Within r2SCAN+rVV10, the reaction Si3H8(g) → SiH(SiH3)2* + H* (dissociative adsorption; SiH(SiH3)2 goes to the Ge atom and H to the Sn atom) at the two atoms of one dimer (bare Ge and bare Sn) on otherwise hydrogen-terminated Ge(001) 2x1 surface (surface supercell of 2.56 nm²) is found to have a Si-Ge distance at the transition state (a bond that the reaction forms) of 2.73 Å, a H-Sn distance at the transition state (a bond that the reaction forms) of 2.26 Å, a Si-H distance at the transition state (a bond that the reaction breaks) of 1.60 Å and a lower bound on the transition state's imaginary frequency of 155 cm-1.